## a-In-Ga-O (In:Ga = 3:1) containing an O_i defect, where, in charge state 0, a peroxide bond joins an O bound to Ga (2.07 Å) and In (2.25, 2.61 Å) with an O bound to In (2.05, 2.19 Å), E<sub>F</sub> at the conduction band bottom, referenced to half the energy of O<sub>2</sub>
HSE06 (relaxed in HSE06) results
remark: a learned potential made the glass; not checked against measurements, and a related check on crystals missed; one site in one model; includes a lasting rearrangement of the glass
ΔE<sub>f</sub> (charge -2): -0.15 eV

## Si-terminated tetragonal WSi<sub>2</sub>(112) with 9.6 H per nm² preadsorbed plus a further adsorbed H atom, simulation cell of 1.24 nm² in the surface plane
rev-vdW-DF2 results
remark: this method missed its lab check on clean surfaces; the layer rearranges into a higher form than its reference, and a lower one may exist
formation energy with H<sub>2</sub>(g) as the reference state: 0.01 eV
E<sub>ads</sub> − E<sub>ads</sub>(clean surface), positive if weaker: 0.58 eV